First-principles data

PBEsol ΔSCF on r2SCAN geometries run on monoclinic hafnium oxide [No. 14], magnesium–titanium complex (MgHf–TiHf), charge 0, atom: O with 1 O at 1.49 Å, 1 Mg at 2.05 Å and 1 Hf at 2.19 Å, 2.0 Å from the defect (remark: such values missed their lab check; less sure, as charge may have moved towards the hole) finished: O 1s BE shift referenced to the same crystallographic site in the pristine host = 1.94 eV, ΔE_B(O 1s) relative to the perfect-crystal O site average = 1.70 eV
HSE06 ΔSCF on r2SCAN+rVV10 geometries run on hydroxylated (111)-oriented slab of bixbyite In2O3 with 3.4 bridged OH groups per nm², O atom (in C4H13N2OSn; bonded to H and Sn) of the adsorbed product of the step O-Sn(NMe2)3* + H2O → O-Sn(NMe2)2(OH)* + HNMe2 (earlier: Sn(NMe2)4 binds at O-H and loses NMe2 as HNMe2), coverage 0.56 per nm² (remark: not checked against measurements; the product may have lower forms) finished: O 1s BE shift from O with 2 bonded H neighbors in H2O vapor = -4.84 eV
PBEsol ΔSCF on r2SCAN+rVV10 geometries run on bare InP(110), O atom (bonded to H and C, and to In of the surface) of intact adsorbed iPrOH, coverage 0.68 per nm² (remark: not checked against measurements) finished: ΔE_B O 1s vs. gas-phase iPrOH O bonded to H and C = -0.76 eV
RPBE ΔSCF on r2SCAN+rVV10 geometries run on bare NiSi(010), in the setting Pnma, whose b is the shortest axis, O atom (bonded to C; one of 2 alike) of intact adsorbed CoCp(CO)2, coverage 0.89 per nm² (remark: not checked against measurements; the thin slab distorts; the surface is metastable, as it has a lower form; partly dissociated, with a bond stretched by over 18%) finished: E_B(O 1s) plus adsorbate-free surface work function, minus E_B of O bonded to C in gaseous CoCp(CO)2 = -2.59 eV
HSE06 ΔSCF on r2SCAN geometries run on amorphous In-Zn oxide (In:Zn = 1:2), O atom (neighbours Zn at 1.94 Å (which has 4 O), Zn at 2.05 Å (5 O), In at 2.18 Å (5 O), In at 2.24 Å (6 O)), defect-free, quenched sample 5 (remark: not checked against measurements; a learned potential made the glass) finished: ΔE_B(O 1s) with respect to the pristine-film O average = -0.05 eV
r2SCAN ΔSCF run on monoclinic ZrO2 [P21/c], Mg on Zr's site next to Nb on Zr's site, charge -1, atom: O with 1 Nb at 1.85 Å, 1 Mg at 2.11 Å and 1 Zr at 2.22 Å, 1.9 Å from the defect (remark: such values missed their lab check) finished: O 1s BE shift referenced to the same crystallographic site in the pristine host = 0.18 eV, ΔE_B(O 1s) relative to the perfect-crystal O site average = -0.04 eV, initial-state component of the oxygen 1s XPS chemical shift, referenced to the same crystallographic site in the defect-free host = 0.36 eV, final-state term of the O 1s CLS (referenced to the equivalent site in the defect-free bulk) = -0.18 eV
HSE06 ΔSCF run on Si(111)–SiO2 interface, O atom (bonded to 2 Si at 1.61 to 1.62 Å with an angle of 124°; 3.4 Å from the defect's centre; 5.8 Å into the amorphous SiO2 from the interface) at an O vacancy (charge 0; 2.5 Å into the amorphous SiO2 from the interface) in a stack (remark: atoms' shifts narrowly missed their lab check; one small model of the interface) finished: O 1s binding energy shift relative to the average inside the defect-free amorphous SiO2 = -0.20 eV
LAK ΔSCF on r2SCAN geometries run on amorphous oxide with a metal composition of In:Ga:Zn = 3:2:1, O atom (neighbours Ga at 1.86 Å (which has 4 O), In at 2.16 Å (5 O), In at 2.46 Å (6 O); 2.06 Å from the defect) at an O vacancy (charge +2; the missing O was bonded to 2 In and 1 Ga; nearest metals Ga at 2.1 Å, In at 2.4 Å, In at 2.4 Å, In at 3.5 Å and Ga at 3.7 Å) (remark: not checked against measurements; a learned potential made the glass; without the cell's charged background, about 0.2 eV higher per unit of positive charge) finished: ΔE_B(O 1s) with respect to the pristine-film O average = 0.17 eV
r2SCAN ΔSCF run on amorphous oxide with a metal composition of In:Ga:Zn = 1:1:4, hydroxyl's O at interstitial H (charge +1) (remark: a learned potential made the glass; without the cell's charged background, about 0.2 eV higher per unit of positive charge; most sites include a lasting rearrangement of the glass) finished: mean O 1s core-level binding-energy shift over 23 sites (relative to the O mean in the defect-free film) = 1.42 eV, lowest O 1s core-level shift among 23 sites, relative to the mean O 1s binding energy of the defect-free film = 0.24 eV, XPS binding-energy shift of O 1s from the oxygen average in the defect-free film (highest value among 23 sites) = 2.12 eV, O 1s core-level shift (CLS) from the mean O 1s binding energy of the defect-free film, averaged over the 4 sites with 1 Ga and 2 Zn nearest neighbours = 1.68 eV, O 1s core-level shift (CLS) from the mean O 1s binding energy of the defect-free film, averaged over the 6 sites with 1 In and 2 Zn nearest neighbours = 1.36 eV, avg. ΔBE(O 1s) (5 sites bonded to 3 Zn, vs. mean O BE of the defect-free film) = 1.30 eV
r2SCAN ΔSCF run on amorphous GaZnO_x (Ga/Zn = 1/5), O atom (neighbours Ga at 1.89 Å (which has 5 O), Zn at 1.90 Å (4 O), Zn at 1.94 Å (4 O); 3.25 Å from the defect) at an O vacancy holding two H (charge 0; as two H on metals; the missing O was bonded to 1 Ga and 3 Zn; nearest metals Zn at 1.6 Å, Ga at 2.0 Å, Zn at 2.2 Å, Zn at 2.3 Å and Ga at 3.3 Å) (remark: not checked against measurements; a learned potential made the glass) finished: ΔE_B(O 1s) with respect to the pristine-film O average = -0.35 eV
LAK ΔSCF on r2SCAN geometries run on amorphous InZnO_x (In/Zn = 5/1), O atom (neighbours In at 2.11 Å (which has 5 O), In at 2.12 Å (5 O), In at 2.23 Å (6 O), In at 2.27 Å (6 O); 3.8 Å from the defect) at an O vacancy (charge +2; the missing O was bonded to 3 In; nearest metals In at 1.9 Å, In at 2.1 Å, In at 3.0 Å, In at 3.6 Å and In at 3.7 Å) (remark: not checked against measurements; a learned potential made the glass; includes a lasting rearrangement of the glass; without the cell's charged background, about 0.2 eV higher per unit of positive charge) finished: ΔE_B(O 1s) with respect to the pristine-film O average = -0.12 eV
r2SCAN ΔSCF on HSE06 geometries run on m-HfO2(001) on a-SiO2, O atom (bonded to 1 Si at 1.60 Å and 2 Hf at 2.24 to 2.27 Å; 3.6 Å from the defect's centre; at the interface) at interstitial H (charge +1; 3.3 Å into the amorphous SiO2 from the interface) in a stack (remark: atoms' shifts narrowly missed their lab check; one small model of the interface) finished: O 1s XPS chemical shift from the mean line inside the monoclinic HfO2 layer of the defect-free stack = 1.88 eV